Simulation summary

At the LAK level, the neutral point defect V_Li in LiCd2GaS4 in I-42m (32-atom simulation cell, with respect to the elemental phases) (remark: doubtful: it includes the strain energy of another functional's geometry) shows an E_f of 4.08 eV.
At the PBEsol level, a neutral Al vacancy (site 2 of 2) in Ga2AlP3 in Pm (24-atom cell, from the pure elements) shows an E_f of 4.64 eV.
According to HSE06, the neutral point defect V_Bi (6-fold site) in ScBi3O6 in P2_1/c (40-atom simulation cell, with respect to the elemental phases) (remark: doubtful: it includes the strain energy of another functional's geometry) has an E_f of 3.38 eV.
At the PBEsol level, a neutral Ni interstitial in Ba3CaRu2O9 in P63/mmc (30-atom cell, from the pure elements) (remark: not the ground state) shows an E_f of 1.53 eV.
According to r2SCAN+D3(BJ)-ATM, a neutral O interstitial in Ca5Mg in P4/mmm (24-atom cell, Ca-rich) has an E_f of -5.70 eV.
According to HSE06, the neutral point defect V_Ti in CaTi2Ga4 in I4/mmm (28-atom simulation cell, with respect to the elemental phases) (remark: doubtful: it includes the strain energy of another functional's geometry) has an E_f of 1.80 eV.
At the r2SCAN level, the neutral point defect v_V in Y2VIr3 in R-3m (24-atom simulation cell, with respect to the elemental phases) shows an E_f of 2.17 eV.
At the PET-OMat-S (machine-learned potential) level, a neutral Fe-on-Pt antisite (next to 2 Fe, 7 Pd and 3 Pt) in Fe2Pt5Pd5 in C2/m (36-atom cell, from the pure elements) shows an E_f of -0.09 eV.